First-principles data

Task: estimate the r2SCAN+rVV10 result for the band of the wag of NH2 bonded to Hf and Si (one mode per cell) at the reacting site after the step N-H* + Hf(NEtMe)4 → N-Hf(NEtMe)3* + HNEtMe on NH2-functionalized (101) face of α-cristobalite SiO2 (4.9 groups/nm²) (simulation cell of 1.6 nm²) (remark: not checked against measurements; one of several forms of this termination; the product may have lower forms).
Answer: infrared intensity I_⊥ (per cell, field perpendicular to the surface plane) 19 km/mol

Task: estimate the r2SCAN+rVV10 result for the band of the rock of SiH2 bonded to Cl and Si (mixed with the motion of the slab's own bonds; one mode per cell) at the reacting site after the step SiH2Cl2(g) → SiH2Cl* + Cl* (at an adatom and the nearest rest atom (bare Si and bare Si)) on clean Si(111)-2×2 with adatoms (simulation cell of 1.5 nm²) (remark: not checked against measurements; this method's intensities are noisy on Si and Ge, and weak ones by twofold or more; the product may have lower forms).
Answer: infrared intensity I_⊥ (per cell, field perpendicular to the surface plane) 0.1 km/mol